First-principles data

subsurface fluorine occupying an interstitial position in Ir(100), 1.7 F nm⁻², minimum-energy site for 2.15 Å ≤ depth ≤ 4.3 Å by BEEF-vdW on rescaled rev-vdW-DF2 geometries (remark: the same calculation in rev-vdW-DF2 missed its lab check on pure metals; the real surface reconstructs, unlike this one) -> F absorption energy relative to gas-phase HF − ½ H2 (negative = exothermic) 6.49 eV, ΔE vs. F(ads) 6.47 eV
subsurface interstitial N under the Al-terminated γ-TiAl(110) surface, indices of the four-atom cell, 1.5 N atoms/nm², most stable site up to 2.15 Å deep by r2SCAN+rVV10 on rescaled rev-vdW-DF2 geometries (remark: the same calculation in rev-vdW-DF2 missed its lab check on pure metals; the slab may have a lower magnetic state) -> formation energy of absorbed N from gas-phase NH3 with 3/2 H2(g) as by-product (negative means exothermic) -1.46 eV, ΔE vs. N(ads) -0.25 eV
O occupying an interstitial site under the (131) surface of TiSi2 in the C54 structure with mixed Si/Ti termination, a < b < c convention, 1.4 O nm⁻², most stable subsurface site at a depth of 2.15–4.3 Å by r2SCAN+rVV10 on rescaled rev-vdW-DF2 geometries (remark: the same calculation in rev-vdW-DF2 missed its lab check on pure metals) -> E_abs(O) relative to gas-phase H2O minus H2 (negative = energetically favorable) 0.90 eV, ΔE vs. O(ads) 2.93 eV
subsurface hydrogen occupying an interstitial position in Ti(0001), most stable subsurface site within 2.15 Å of the surface, 1.9 H per nm² by rev-vdW-DF2 (remark: this method missed its lab check on pure metals; magnetic, but relaxed without spin) -> absorption energy of H relative to ½ H2(g) (negative = exothermic) -0.46 eV, ΔE vs. H(ads) 0.62 eV
Mo/Si-terminated tetragonal MoSi2(110) surface with subsurface interstitial B, 1.9 B nm⁻², minimum-energy site for 2.15 Å ≤ depth ≤ 4.3 Å by r2SCAN+rVV10 on rescaled rev-vdW-DF2 geometries (remark: the same calculation in rev-vdW-DF2 missed its lab check on pure metals) -> formation energy of absorbed B from gas-phase BH3 with 3/2 H2(g) as by-product (negative means exothermic) 0.57 eV, ΔE vs. B(ads) 0.85 eV
subsurface interstitial F under the Si/Ti-terminated TiSi(210) surface, axes b < c < a, 1.0 F atoms/nm², most stable site up to 2.15 Å deep by BEEF-vdW on rescaled rev-vdW-DF2 geometries (remark: the same calculation in rev-vdW-DF2 missed its lab check on pure metals; a host atom moved far off its site) -> F absorption energy relative to gas-phase HF − ½ H2 (negative = exothermic) 1.49 eV, ΔE vs. F(ads) 2.96 eV
subsurface boron occupying an interstitial position in Mo(100), 1.3 B nm⁻², minimum-energy site for 2.15 Å ≤ depth ≤ 4.3 Å by r2SCAN+rVV10 on rescaled rev-vdW-DF2 geometries (remark: the same calculation in rev-vdW-DF2 missed its lab check on pure metals) -> formation energy of absorbed B from gas-phase BH3 with 3/2 H2(g) as by-product (negative means exothermic) 0.37 eV, ΔE vs. B(ads) 2.68 eV
interstitial nitrogen just below the aluminum-terminated (110) surface of Al3Ti, most stable subsurface site within 2.15 Å of the surface, 1.4 N per nm² by BEEF-vdW on rescaled rev-vdW-DF2 geometries (remark: the same calculation in rev-vdW-DF2 missed its lab check on pure metals) -> formation energy of absorbed N from gas-phase NH3 with 3/2 H2(g) as by-product (negative means exothermic) -0.22 eV, ΔE vs. N(ads) 0.18 eV
interstitial fluorine just below the silicon-terminated (021) surface of ZrSi2, lattice axes ordered c < a < b, 1.6 F/nm², most favourable site in the 2.58–5.16 Å subsurface region by RPBE on rescaled rev-vdW-DF2 geometries (remark: the same calculation in rev-vdW-DF2 missed its lab check on pure metals) -> F absorption energy relative to gas-phase HF − ½ H2 (negative = exothermic) 1.92 eV, ΔE vs. F(ads) 3.07 eV
subsurface interstitial H under the ferromagnetic Ni(100) surface, 1.8 H nm⁻², minimum-energy site for 2.15 Å ≤ depth ≤ 4.3 Å by r2SCAN+rVV10 on rescaled rev-vdW-DF2 geometries -> absorption energy of H relative to ½ H2(g) (negative = exothermic) 0.11 eV
subsurface nitrogen occupying an interstitial position in W(100), 1.2 N nm⁻², minimum-energy site for 2.15 Å ≤ depth ≤ 4.3 Å by rev-vdW-DF2 (remark: this method missed its lab check on pure metals) -> formation energy of absorbed N from gas-phase NH3 with 3/2 H2(g) as by-product (negative means exothermic) 1.69 eV, ΔE vs. N(ads) 3.06 eV
subsurface interstitial Cl under the Si-terminated NbSi2(10-12) surface, 1.0 Cl atoms/nm², most stable site up to 2.15 Å deep by r2SCAN+rVV10 on rescaled rev-vdW-DF2 geometries (remark: the same calculation in rev-vdW-DF2 missed its lab check on pure metals; a host atom moved far off its site; metastable, as a structure with a displaced host atom lies over 1 eV lower) -> Cl absorption energy relative to gas-phase HCl − ½ H2 (negative = exothermic) 5.58 eV
subsurface interstitial H in the TiN(100) slab, 1.4 H nm⁻², minimum-energy site for 2.15 Å ≤ depth ≤ 4.3 Å by RPBE on rescaled rev-vdW-DF2 geometries (remark: the same calculation in rev-vdW-DF2 missed its lab check on pure metals) -> absorption energy of H relative to ½ H2(g) (negative = exothermic) 2.45 eV
P in a subsurface interstitial site below the N-terminated (10-11) face of TaN in the ε phase, 1.2 P nm⁻², minimum-energy site for 2.15 Å ≤ depth ≤ 4.3 Å by rev-vdW-DF2 (remark: this method missed its lab check on pure metals; a host atom moved far off its site) -> formation energy of absorbed P from gas-phase PH3 with 3/2 H2(g) as by-product (negative means exothermic) 6.14 eV, ΔE vs. P(ads) 8.24 eV
interstitial sulfur just below the scandium-terminated (010) surface of ScSi, axis convention c < a < b, Γ_S = 1.7 nm⁻², preferred site 0–2.15 Å deep by BEEF-vdW on rescaled rev-vdW-DF2 geometries (remark: the same calculation in rev-vdW-DF2 missed its lab check on pure metals; run without spin, though it may be magnetic; metastable, as a structure with a displaced host atom lies over 1 eV lower) -> E_abs(S) relative to gas-phase H2S minus H2 (negative = energetically favorable) 1.87 eV, ΔE vs. S(ads) 4.02 eV
atomic nitrogen occupying a subsurface interstice of aluminum/rhodium-terminated RhAl(110), 1.3 N nm⁻², minimum-energy site for 2.15 Å ≤ depth ≤ 4.3 Å by BEEF-vdW on rescaled rev-vdW-DF2 geometries (remark: the same calculation in rev-vdW-DF2 missed its lab check on pure metals) -> formation energy of absorbed N from gas-phase NH3 with 3/2 H2(g) as by-product (negative means exothermic) 3.60 eV, ΔE vs. N(ads) 2.43 eV
atomic sulfur occupying a subsurface interstice of aluminum/cobalt-terminated CoAl(110), 1.5 S nm⁻², minimum-energy site for 2.15 Å ≤ depth ≤ 4.3 Å by rev-vdW-DF2 (remark: this method missed its lab check on pure metals; magnetic, but relaxed without spin; metastable, as a structure with a displaced host atom lies lower) -> E_abs(S) relative to gas-phase H2S minus H2 (negative = energetically favorable) 4.27 eV, ΔE vs. S(ads) 6.38 eV
interstitial hydrogen just below the aluminum-terminated (100) surface of NiAl, most stable subsurface site within 2.15 Å of the surface, 1.5 H per nm² by r2SCAN+rVV10 on rescaled rev-vdW-DF2 geometries (remark: the same calculation in rev-vdW-DF2 missed its lab check on pure metals; the clean slab may be magnetic) -> absorption energy of H relative to ½ H2(g) (negative = exothermic) 0.82 eV